First-principles data

compound  symmetry  functional  result  lab value
SrCoGe  Pnma, orthorhombic  r²SCAN  atomic volume 24.1 Å³ per atom  -
Sr2PdTeO6  C2/m, monoclinic  r²SCAN  electron occupation of the 2p subshell per oxygen atom 5.1; O 2p-band center vs. VBM (occupied states) -3.06 eV  -
Sn4SbTeSe2  P2/m  r2SCAN+rVV10  second-order elastic constant C44 36.7 GPa; second-order elastic constant C55 34.1 GPa; second-order elastic constant C66 26.2 GPa; second-order elastic constant C15 -15.0 GPa; second-order elastic constant C25 13.6 GPa; second-order elastic constant C35 -0.8 GPa  -
Ac3NiGa2O9  P-3m1, trigonal  r2SCAN+U  atomic volume 12.2 Å³ per atom  -
K2CdI2Br2  Ama2, orthorhombic  r2SCAN+rVV10  hole effective mass along the c axis 3.4 m₀; hole mass along the a-axis 7.8 m₀; b-axis hole effective mass 10 m₀  -
Pd3Au3In  R-3m, rhombohedral  r²SCAN  density of states at the Fermi level with spin-orbit coupling 0.28 per eV per atom  -
Nb5Mo4Cr  P4/mmm, tetragonal  r²SCAN  bulk resistivity times mean free path along the axis where the product is largest 11.9 ×10⁻¹⁶ Ω m²  -
BaRhCuZn  R3m, rhombohedral  r²SCAN  size of the Zn NMR quadrupolar coupling CQ 26.4 MHz; highest ν_NQR(Zn) 7.91 MHz  -
Rb2Cd3ZnF12  R-3m, rhombohedral  r²SCAN  bulk resistivity times mean free path along the axis where the product is largest 69.3 ×10⁻¹⁶ Ω m²; charge-current spin polarization Pj -100 %  -
Pr3Ni4Ge4  Immm, orthorhombic  r²SCAN  N(EF) 0.72 per eV per atom  -
SrAg2AuBr8  P2/m, monoclinic  r2SCAN+rVV10  Ag magnetic moment 0.15 μB; Au magnetic moment 0.03 μB  -
Ca2AcUO6  R3, rhombohedral  r2SCAN+U  EFG tensor eigenvalue Vzz for Ac 25.1 ×10²¹ V/m²; (Vxx − Vyy)/Vzz at the Ac site 0.00  -
Sc6Pd5Ag  Immm  r²SCAN  unscreened intraband plasma energy 5.89 eV; minimum unscreened plasma energy over polarizations 5.59 eV; energy of the lowest plasmon mode 10.71 eV; localized surface plasmon resonance quality factor −ε1/ε2 at 633 nm 0.91; total solar absorptance of an opaque surface 38 %; daylight transmittance of a 10 nm film 61 %  -
IrPd4Al5  P4/mmm  r²SCAN  wavelength at the reflectance minimum 480 nm; R at the reflectance dip 25 %  -
MnCoP2  Pmn21, orthorhombic  r²SCAN  atomic volume 11.7 Å³ per atom  -
Mg2Ni6C  P4/mmm, tetragonal  r²SCAN  net magnetic moment μ 0.00 μB/atom  -
Sc2MgZr4  Cmmm, orthorhombic  r²SCAN  size of the Mg NMR quadrupolar coupling CQ 5.29 MHz; highest ν_NQR(Mg) 1.59 MHz  -
Zn2InSbO6  C2/c, monoclinic  r2SCAN shifted to the HSE06 gap  absorption threshold for vertical transitions at α = 1 μm⁻¹ 3.15 eV; calculated E_onset − Eg 0.27 eV; absorption threshold for vertical transitions at α = 10 μm⁻¹ 4.45 eV; linear absorption coefficient (direct transitions, 589 nm) 0.00 per μm; limiting efficiency of a 0.5-micrometre-thick solar cell based on the direct absorption spectrum 3.2 %  -
Cu2HgI3Br  Cm, monoclinic  r2SCAN+rVV10  DOS effective mass md* of the conduction band 0.24 m₀; electron effective density of states (Nc) at room temperature 3e+18 cm⁻³; energy separation to the next conduction band 2.22 eV; effective mass of a hole (m*h) 1.1 m₀; hole DOS effective mass 1.7 m₀; effective DOS Nv (T = 300 K) 5.8e+19 cm⁻³  -
Ba2Hf3Se8  C2/m  r2SCAN+rVV10  ΔE_hull 75 meV/atom; cohesion energy 5.32 eV per atom; crystallographic density Dx 6.07 g/cm3; formation enthalpy with spin-orbit coupling -1.774 eV per atom  -
Zr5Co2Ni  I4/mcm, tetragonal  r²SCAN  average QTAIM atomic volume of Zr 16.5 Å3; average QTAIM atomic volume of Co 19.0 Å3; average QTAIM atomic volume of Ni 23.4 Å3  -
Zr5CuSb3  P63/mcm, hexagonal  r²SCAN  average Bader charge of Zr 1.18 e; average Bader charge of Cu -1.19 e; average Bader charge of Sb -1.57 e  -
Mg2Ir2In  Immm  r²SCAN  bulk modulus B 116 GPa  -
calcite CaCO3  -  r²SCAN  Pugh's ratio B/G 2.47; longitudinal sound velocity vL 6.87 km/s; speed of sound (transverse waves) 3.52 km/s; mean acoustic wave velocity 3.95 km/s; Debye temperature 510 K; κ_min 1.5 W/(m·K)  longitudinal speed of sound = 6.6 km/s (calcite, mean value for mineral), transverse speed of sound = 3.39 km/s (calcite, mean value for mineral), Debye temperature = 495 K (298 K, from elastic constants, sound velocities)